DFT results

Calculations on an isolated sheet of monoclinic Hf$_2$ZrSnS$_8$ in C2/m, monoclinic (3 layers) with HSE06+D3(BJ) yield an average electron effective mass of 0.37 mₑ.
With BLYP, we obtain for monoclinic Ba$_2$Sn$_3$PbTe$_6$ in Cm, monoclinic an average electron effective mass of 0.19 mₑ.
With r2SCAN+D3(BJ), we obtain for a sheet of Mg2VBr6 in C2/m (2 layers) (remark: doubtful: differences from other cells or methods may come from unequal k-meshes, smearings or other settings) an average electron effective mass of 1.90 mₑ.
With r²SCAN, we obtain for KRbZrCl4Br2 in I-4 (remark: doubtful) an average electron effective mass of 2.26 mₑ.
With GGA-PBEsol, we obtain for tetragonal CsRbPdH$_4$ in I$\bar{4}$m2, tetragonal an average electron effective mass of 0.73 mₑ.
With GGA-PBEsol, we obtain for triclinic ordered Sr$_{0.5}$Ca$_{0.5}$AgO$_2$ in P$\bar{1}$, triclinic an average electron effective mass of 0.31 mₑ.
Calculations on an isolated sheet of monoclinic SbSeCl in C2/m, monoclinic (1 layer) with HISS yield an average electron effective mass of 0.27 mₑ.
With LDA, we obtain for a sheet of InGa5Se5S in Cm (2 layers) an average electron effective mass of 0.14 mₑ.
Calculations on orthorhombic VGe$_3$O$_8$ in Immm, orthorhombic with GGA-PBEsol (remark: doubtful) yield an average electron effective mass of 3.73 mₑ.
With vdW-DF2, we obtain for monoclinic KLaHfZrO$_6$ in Cm, monoclinic an average electron effective mass of 0.57 mₑ.
With r²SCAN, we obtain for monoclinic ordered In$_{0.6}$Al$_{0.4}$P$_{0.2}$Sb$_{0.8}$ in Cm, monoclinic an average electron effective mass of 0.07 mₑ.
Calculations on monoclinic Ca$_2$V$_2$O$_7$ in C2/m, monoclinic with MS1 yield an average electron effective mass of 2.03 mₑ.